First-principles data

Calculations on tetragonal ScMnNiSi₂ [I4̄m2] with DFT (r2SCAN) yield an EFG tensor eigenvalue Vzz for Sc of 0.27 ×10²¹ V/m², a (Vxx − Vyy)/Vzz at the Sc site of 0.03, a Sc quadrupolar coupling constant CQ (absolute value) of 1.46 MHz, a highest zero-field quadrupole resonance frequency of the Sc nuclei of 0.312 MHz, an EFG tensor eigenvalue Vzz for Mn of -0.82 ×10²¹ V/m² and a (Vxx − Vyy)/Vzz at the Mn site of 0.19.
With DFT (r2SCAN), we obtain for orthorhombic YCoSi₂ [Cmcm] a formation energy per atom of -0.7 eV per atom.
Calculations on orthorhombic Fe₃Ni₄Pt [Pmma] with DFT (r2SCAN) yield a Drude plasma frequency of 4.82 eV, a square root of the mean-square Fermi velocity of 4.44 ×10⁵ m/s, a ρ0λ product of 13.4 ×10⁻¹⁶ Ω m², a lowest free-carrier plasma energy of 4.73 eV, a largest principal value of ωp of 4.98 eV and a resistivity–mean free path product along the best axis of 12.1 ×10⁻¹⁶ Ω m².
Calculations on VNi6Ga [P4/mmm] with DFT (r2SCAN) yield a V/N of 11 Å^3/atom.